[r2SCAN] Pt3Al5Ge (space group P3m1), (0001) face: surface energy σ = 1.04 J m-2
[r2SCAN+rVV10] HgCd3Se4 (space group Pmn21), (100) surface: surface energy σ = 0.39 J m-2
[r2SCAN] ZnIn3N4 (space group P-43m), (221) face: surface energy σ = 1.43 J m-2
[r2SCAN] Ga2TaNb3O12 (space group Cmmm), (021) face (remark: may be polar): surface energy σ = 1.02 J m-2
[r2SCAN+rVV10] Al2SiAs2Se2 (space group P-42m), (100) face: surface energy σ = 0.72 J m-2
[r2SCAN] Cs3LuHf2Ge3TeO16 (space group Cm), (010) face (remark: perhaps lowered by a distortion): surface energy σ = 1.03 J m-2
[r2SCAN+rVV10] Cd3InAsS3 (space group P3m1), (10-10) face: surface energy σ = 0.57 J m-2
[r2SCAN+rVV10] Sc4Se3S2 (space group C2/m), (001) face: surface energy σ = 0.69 J m-2
[r2SCAN+rVV10] KNaSb2Se4 (space group P1), (-122) face: surface energy σ = 0.25 J m-2
[r2SCAN] LiCuIn2Te4 (space group I-4), (110) surface: surface energy σ = 0.34 J m-2
[r2SCAN] Nb6IrAl (space group Pm-3), (111) face: surface energy σ = 2.48 J m-2
[r2SCAN+rVV10] RbAuH3 (space group I4/mmm), (211) face: surface energy σ = 0.36 J m-2
[r2SCAN] Fe3Co2Ir3 (space group R-3m), (10-10) face: surface energy σ = 2.61 J m-2
[r2SCAN] Ba3AgHgSb3 (space group P-6), (20-21) face: surface energy σ = 0.56 J m-2
[r2SCAN] HfTiO4 (space group P21/c), (11-1) surface: surface energy σ = 1.05 J m-2
[r2SCAN] Co4Al2O9 (space group P-3c1), (0001) surface, no spin: surface energy σ = 2.22 J m-2
[r2SCAN+U] La2MnHfO6 (space group P21/c), (011) surface: surface energy σ = 1.26 J m-2
[r2SCAN+rVV10] NbNOF6 (space group P4_2cm), (102) face: surface energy σ = 0.16 J m-2
[r2SCAN] MgCdP4 (space group Pc), (102) face: surface energy σ = 0.69 J m-2
[r2SCAN] W3B2C2 (space group P6_3/mmc), (10-12) face: surface energy σ = 3.91 J m-2
[r2SCAN] Mg2Re2Te5 (space group R-3), (01-12) face: surface energy σ = 0.11 J m-2
[r2SCAN] Mg4Ti3TaN8 (space group R-3m), (01-12) face: surface energy σ = 1.26 J m-2
[r2SCAN+rVV10] Mg3H4O (space group P-3m1), (01-14) face: surface energy σ = 0.71 J m-2
[r2SCAN] ScAgSn (space group F-43m), (100) surface: surface energy σ = 1.17 J m-2